crystal; symmetry; system; functional; remark; energy of the cheapest swap of two unlike atoms [eV]
rhombohedral Hf3AsN3; R3m; -; DFT (r2SCAN); another defect is cheaper; 8.46
Cu4HfTe4; I-42m; -; r2SCAN+rVV10; another defect is cheaper; 2.36
CsIn4As3Se2; P42/mmc; -; r2SCAN+rVV10; -; 2.93
BaRh2Sb2; Pnma; -; r2SCAN+rVV10; another defect is cheaper; 3.92
cubic La3Cu3Sb4; I-43d; elements: metals; DFT (r2SCAN); another defect is cheaper; 5.23
Zr2N2Po; C2/c; -; DFT (r2SCAN); another defect is cheaper; 10.35
cubic ScPd7; Fm-3m; elements: metals; DFT (r2SCAN); -; 0.15
cubic LiSiB; F-43m; elements: metals; DFT (r2SCAN); -; 2.48
orthorhombic Sc4InSe6; Cmcm; -; DFT (r2SCAN); -; 0.84
tetragonal KMgBi; P4/nmm; elements: metals; r2SCAN+rVV10; -; 2.75
tetragonal thallium gallium ditelluride; I4/mcm; elements: metals; r2SCAN+rVV10; -; 1.68
monoclinic iron orthotantalate; P2/c; -; r2SCAN+U; -; 0.86
tetragonal Co4Ni15Zn; P4/mmm; -; DFT (r2SCAN); -; -0.13
half-Heusler titanium nickel stannide; F-43m; elements: metals; DFT (r2SCAN); another defect is cheaper; 3.91
hexagonal KCo2Al9; P6/mmm; elements: metals; DFT-PBEsol; -; 3.36
ReSi; P213; -; DFT (r2SCAN); -; 1.68
tetragonal K2Zr3N4Te; P4/nmm; elements: metals; DFT (r2SCAN); -; 0.97
trigonal Mg3TeSe2; P-3m1; elements: metals; DFT (r2SCAN); another defect is cheaper; 6.42
FeB-type titanium monosilicide; -; elements: metals; DFT (r2SCAN); -; 4.79
CsCuZrSe3; Cmcm; elements: metals; r2SCAN+rVV10; another defect is cheaper; 2.14
B2 TiFe; -; elements: metals; DFT (r2SCAN); -; 2.27
Tl2Ga2Se3S; C2/c; -; DFT (r2SCAN); -; 2.36
tetragonal ThAgPO; P4/nmm; elements: metals; DFT (r2SCAN); -; 5.91
cubic NbGe; P2_13; -; DFT (r2SCAN); -; 2.86
monoclinic K2Zn2HfSeS4; C2/c; elements: metals; DFT (r2SCAN); -; 1.28
alpha-dicobalt silicide; -; -; DFT (r2SCAN); -; 1.34
cubic Nb16Co15Ge16; I-43m; elements: metals; DFT (r2SCAN); -; 4.31
orthorhombic BaIrSb2; Cmcm; elements: metals; r2SCAN+rVV10; -; 1.08
ScFeGe2; Pbam; elements: metals; DFT (r2SCAN); -; 1.78
cubic TiTc; Pm-3m; elements: metals; DFT (r2SCAN); -; 0.82
hexagonal NaBeSb; P6_3/mmc; elements: metals; r2SCAN+rVV10; -; 2.90
orthorhombic scandium digermanide; Cmcm; -; DFT (r2SCAN); -; 2.65